Calculations on gaseous Co(NH2NH)Cp with PBE0-D3(BJ)//ωB97X-D3(BJ) yield an energy of the quartet relative to the doublet of 15.3 kJ/mol. Calculations on gaseous RhF5I with PBE0-D3(BJ)//ωB97X-D3(BJ) (remark: spin-contaminated; a ground state's spin is unsure) yield an energy of the quartet relative to the doublet of -1.1 kJ/mol. Calculations on gaseous CoHCl3 with r2SCAN-D4//ωB97X-D3(BJ) (remark: spin-contaminated; a species has a lower, rearranged form) yield an energy of the quartet relative to the doublet of 75.2 kJ/mol. Calculations on gaseous TaMe2 with r2SCAN-D4//PBE0-D3(BJ) (remark: a ground state's spin is unsure) yield an energy of the quartet relative to the doublet of 8.3 kJ/mol. With ωB97M(2)//PBE0-D3(BJ), we obtain for gaseous CoCp2 (remark: a ground state's spin is unsure) an energy of the quartet relative to the doublet of 133.3 kJ/mol. Calculations on gaseous Ni(CH3N(CH3)CH2C(CH3)O)(dmap) (dmap: 1-dimethylamino-2-propoxide) with PBE0-D3(BJ)//ωB97X-D3(BJ) yield an energy of the quartet relative to the doublet of 27.7 kJ/mol. With ωB97M(2)//PBE0-D3(BJ), we obtain for gaseous Ta(NMe2)2 an energy of the quartet relative to the doublet of 28.6 kJ/mol. Calculations on gaseous RuOF with ωB97M(2)//PBE0-D3(BJ) (remark: a ground state's spin is unsure) yield an energy of the quartet relative to the doublet of 48.0 kJ/mol. With ωB97M-V//PBE0-D3(BJ), we obtain for gaseous Co(EtCp)2 (remark: a ground state's spin is unsure) an energy of the quartet relative to the doublet of 18.5 kJ/mol. With r2SCAN-D4//PBE0-D3(BJ), we obtain for gaseous IrBr4 (remark: a ground state's spin is unsure) an energy of the quartet relative to the doublet of -8.5 kJ/mol. Calculations on gaseous Co(iPrCp)2 with ωB97M-V//PBE0-D3(BJ) (remark: a ground state's spin is unsure) yield an energy of the quartet relative to the doublet of 18.8 kJ/mol. Calculations on gaseous TaEt2 with ωB97M-V//PBE0-D3(BJ) yield an energy of the quartet relative to the doublet of 32.2 kJ/mol.